Calculated properties

Q: What does hybrid DFT (HSE06) give for WBeSi10C12 (space group P-42m)?
A: The calculated fundamental gap including spin–orbit effects is 2.27 eV.

Task: estimate the r2SCAN+rVV10 result for Li2Mg2Sb2H (space group P-42m) (no spin).
Answer: mean atomic volume 21.0 Å³ per atom

Task: estimate the DFT (r2SCAN) result for AcSnGe (space group I4_1md).
Answer: crystallographic density D_x 7.79 g/cm³, formation energy with respect to competing phases 51 meV/atom, cohesive energy of the solid 4.19 eV/atom and density of states at the Fermi level 0.34 per eV per atom

Task: estimate the DFT (r2SCAN) result for orthorhombic antiperovskite Ba3SiO.
Answer: shear modulus 22 GPa and Young modulus 56 GPa

Q: What does the study of doping limits (r2SCAN+rVV10, against HSE06's band edges) give for Zn3GaAl5Se10S2 (space group C2)?
A: The p-type pinning energy relative to the VBM is 1.29 eV, the n-type doping limit below the CBM is 1.13 eV and the minimum of the electron and hole doping limits is 1.13 eV.

Q: What does r2SCAN+rVV10 give for an ilmenite-type ZnGeO3(0001) slab (against: InP)?
A: The ionisation energy I at the semilocal level is 6.74 eV and the electron affinity (semilocal DFT) is 3.57 eV.

Task: estimate the hybrid DFT (HSE06) result for TlZn3RhSe5 (space group P3m1) (remark: with spin-orbit coupling).
Answer: formation energy with respect to competing phases 31 meV/atom

Task: estimate the r2SCAN+rVV10 result for CsRb2Ag3Sb2 (space group R-3m).
Answer: E_f -0.41 eV/atom